Simulation summary

| formula | space group | case | method | remark | mean in-plane stress, positive in tension [GPa] |
|---|---|---|---|---|---|
| rhombohedral intermetallic Au$_4$InBi | R3 | (0001) plane strained biaxially by -4.5% | DFT-PBEsol | - | -8.030 |
| tetragonal Ba$_2$TiSnO$_6$ (barium titanium tin oxide) | P4/mmm | (100) plane strained biaxially by -2.4% | DFT-PBE | - | -7.954 |
| Hf2NiCu | Amm2 | -1% biaxial strain in the (001) plane | DFT-PBEsol | doubtful | -2.318 |
| Ge7Si5 | Cm | -3.6% biaxial strain in the (001) plane, other dimensions held | DFT-PBEsol | - | -8.280 |
| rhombohedral intermetallic Co$_2$PdNi$_4$ | R$\bar{3}$m | (0001) plane strained biaxially by +2.4% | DFT-PBE | - | 8.295 |
| monoclinic NbPt$_3$S$_6$Se$_2$ | P2/m | (100) plane strained biaxially by -3% | PBE+D3(BJ) | - | -3.738 |
| rhombohedral Zn$_2$HfSnO$_6$ (zinc hafnium tin oxide) | R3 | (0001) plane strained biaxially by +2% | DFT-PBEsol | doubtful | 6.601 |
| monoclinic Sn$_2$STe | Pm | (010) plane strained biaxially by +1.5% | PET-OMAD-S (machine-learned potential) | - | 0.704 |
| t-HfO$_2$ | - | (001) plane strained biaxially by +4.5% | DFT-PBEsol | - | 23.82 |
| tetragonal NaCuO (sodium copper oxide) | I4/mmm | -3.6% (001) biaxial strain, out-of-plane dimension fixed | DFT-PBE | doubtful | -5.573 |
| Sc4InGaN6 | C2/m | -3% biaxial strain in the (001) plane | DFT-PBE | - | -12.18 |
| rhombohedral RbGeI$_3$ | R3m | (10$\bar{1}$0) plane strained biaxially by -1.5% | vdW-DF-cx | - | -0.452 |